First-principles data

formula; system; functional; remark; ΔEr (each adsorbed species calculated separately) [eV]
Al–CH3 bond cleavage in adsorbed Al(CH3) to give adsorbed fragments on Ru(10-11); -; r2SCAN+rVV10//rev-vdW-DF2; this method puts whole depositions too far uphill; -0.27
the reaction CF3C(O)2CHC(CF3)O* → hfac* + O* on Rh(211); hfac: hexafluoroacetylacetonate; rev-vdW-DF2; not checked against measurements; -0.83
reaction Al(CH3CH(CH2)CH3)(N(CH3)2)* → Al(N(CH3)2)* + CH3CH(CH2)CH3* on Al-terminated Al3Ta(110); -; optB88-vdW//rev-vdW-DF2; this method puts whole depositions too far uphill; 0.83
reaction AlCpCl* → AlCl* + (Cp)* on Al-terminated Al3Ti(110); -; RPBE//rev-vdW-DF2; this method puts whole depositions too far uphill; 0.27